Calculated properties

DFT-r2SCAN predicts that tetragonal Zr2NiRu (P4/mmm) has a mean Bader charge (Zr) of 1.46 e, a mean Bader charge (Ni) of -1.31 e and a mean Bader charge (Ru) of -1.61 e. DFT-r2SCAN gives Ba2Mg6Sn3 (P-62m) a mean Bader charge (Ba) of 1.22 e, a mean Bader charge (Mg) of 1.18 e and a mean Bader charge (Sn) of -2.78 e. r²SCAN+rVV10 predicts that monoclinic BiHgO2Br (P21/m) has a mean Bader charge (Bi) of 1.85 e, a mean Bader charge (Hg) of 0.98 e, a mean Bader charge (O) of -1.15 e and a mean Bader charge (Br) of -0.53 e. DFT-r2SCAN predicts that tetragonal YCo4Ga8 (I4/mmm) has a mean Bader charge (Y) of 1.63 e, a mean Bader charge (Co) of -0.34 e and a mean Bader charge (Ga) of -0.03 e.